DFT results

compound  space group  functional  donor level depth EC − ED (hydrogenic model) [meV]  effective Bohr radius of a hydrogenic donor [Å]  static dielectric constant for point-charge screening
GeO  P212121  r2SCAN  56.2  9.3  13.4
ZnBe3Te4  P-43m  r2SCAN+rVV10  59.5  13.8  8.8
zinc-blende GaP  F-43m  r2SCAN  37.5  16.5  11.4
CuGa5Se8  C2, monoclinic  r2SCAN+rVV10  15.8  40.4  11.2
Ca2InPN4  Pmn21, orthorhombic  r2SCAN  38.8  16.6  11.1
Cd2TeSe  P-4m2, tetragonal  r2SCAN  11.3  60.0  10.6
BaGeO3  P212121, orthorhombic  r2SCAN  81.0  8.7  11.0
Rb2AgPS4  P-1  r2SCAN  200.0  5.4  7.3
HgZn2Se3  Cc, monoclinic  r2SCAN  6.4  84.7  13.3
Na2In2SiS6  Cc, monoclinic  r2SCAN  118.7  8.3  7.6
Cd2SnGeP4  I-4  r2SCAN  6.8  79.0  13.4
ZnAlAsSe  Pmm2  r2SCAN+rVV10  26.6  26.6  10.1
BaP3  C2/m  r2SCAN  39.2  12.9  14.3
Ag2BeSiTe4  I-42m, tetragonal  r2SCAN+rVV10  30.8  20.3  11.5
Ra2Ca2Bi2S  I4/mmm  r2SCAN+rVV10  9.4  33.5  22.3
Sn2O3  P21/c  r2SCAN  69.9  9.8  10.5